Simulation summary

Calculations on Zr on Al's site next to interstitial N in wurtzite AlN (space group P63mc) (charge +1, spin 1/2, about C1 symmetry, nucleus: N with 4 Al at 1.86 to 1.90 Å, 3.73 Å from the atom with the most spin) with HSE06 yield a nitrogen-14 hyperfine interaction tensor eigenvalue closest to zero of 4.00 MHz, a ¹⁴N principal hyperfine coupling constant (middle by magnitude) of 4.03 MHz, a largest-magnitude principal value of the ¹⁴N hyperfine tensor of 8.34 MHz and a core-polarization contribution to the ¹⁴N isotropic hyperfine coupling constant of -1.26 MHz.